We ran PBE0 on thortveitite-type Mn2P2O7 and found that its calculated least direct gap is 6.18 eV.